{"compound": "anti-K2NiF4-type Sr4P2O", "method": "r2SCAN meta-GGA", "net magnetic moment μ [Bohr magnetons per atom]": 0.0}
{"compound": "Sc2NS", "space_group": "P63/mmc", "method": "r2SCAN meta-GGA", "net magnetic moment μ [Bohr magnetons per atom]": 0.0}
{"compound": "monoclinic Ca2BiScO6", "space_group": "P2_1/c, monoclinic", "method": "GGA-PBEsol", "net magnetic moment μ [Bohr magnetons per atom]": 0.0}
{"compound": "monoclinic HfTi5N6", "space_group": "C2/m, monoclinic", "method": "r2SCAN meta-GGA", "net magnetic moment μ [Bohr magnetons per atom]": 0.0}
{"compound": "monoclinic Y3O3(OH)Se", "space_group": "C2, monoclinic", "method": "optB86b-vdW", "net magnetic moment μ [Bohr magnetons per atom]": 0.0}
{"compound": "Ti2Se3S", "space_group": "R-3m", "method": "r2SCAN meta-GGA", "net magnetic moment μ [Bohr magnetons per atom]": 0.0}
{"compound": "cubic CaTl3", "space_group": "Pm-3m, cubic", "method": "GGA-PBEsol", "net magnetic moment μ [Bohr magnetons per atom]": 0.0}
{"compound": "monoclinic Cs2RbBi2Ta3O12", "space_group": "C2/m, monoclinic", "method": "r²SCAN+rVV10", "net magnetic moment μ [Bohr magnetons per atom]": 0.0}
{"compound": "triclinic Cs6K6Ge8Ta6Si4O45", "space_group": "P1, triclinic", "method": "r2SCAN meta-GGA", "net magnetic moment μ [Bohr magnetons per atom]": 0.0}
{"compound": "tetragonal NiPd5", "space_group": "P4/nmm, tetragonal", "method": "r2SCAN meta-GGA", "net magnetic moment μ [Bohr magnetons per atom]": 0.4}
{"compound": "monoclinic NiV2MoO9", "space_group": "C2/m, monoclinic", "method": "r²SCAN+U+rVV10", "remark": "the magnetic order is undecided", "net magnetic moment μ [Bohr magnetons per atom]": 0.2}
{"compound": "RhIrTa2Te4", "space_group": "P-1", "method": "r²SCAN+rVV10", "net magnetic moment μ [Bohr magnetons per atom]": 0.0}